First-principles data

We ran WC on the (100) SrRhBi surface [P21/m] (10.9 Å thin film) and found that its work function is 2.64 eV. When the (11-20) surface of Ru3Co2Ni [P3m1] (3.9 Å film) is calculated with DFT-LDA (remark: doubtful: it includes the strain energy of another functional's geometry), the surface energy is 3.59 J m-2. When a neutral vacant oxygen site (next to 2 Ti and 1 V) in Ti2VO5 [C2/c] (32-atom cell, chemical potentials of the pure elements) is calculated with hybrid DFT (HSE06) (remark: doubtful: it includes the strain energy of another functional's geometry), the energy of formation is 6.05 eV. We ran r2SCAN+SOC on a vanadium dopant on a titanium site in Ti2MoCo [Fm-3m] (1 out of 16) and found that its substitution energy is 0.03 eV. We ran DFT (PBEsol) on a (110) surface slab of SrCa4Mg (thickness ≈ 8 Å, indices referred to the ordered cell, Ba substituted for the outermost Ca) and found that its electronic density of states near the Fermi level (within about 0.2 eV) is 1.563 states/eV per atom. We ran PBEsol+DMFT on a zinc dopant on a magnesium site in Rb2MgMnF6 [P4/mmm] (1 out of 4) (remark: not the ground state) and found that its largest lasting magnetic moment of any d shell in the paramagnetic regime is 4.913 μ_B and its instantaneous d-shell moment (maximum over sites) is 4.922 μ_B. When the (100) surface of ScHf2Si2 [P4/mbm] (10.5 Å film) is calculated with hybrid DFT (HSE06), the calculated band gap is 0.00 eV. We ran r2SCAN+D3(BJ) on a neutral Mo vacancy (site 1 of 3) in NbMo3S4Se4 [Pmm2] (24-atom cell, from the pure elements) and found that its energy of formation is 6.16 eV.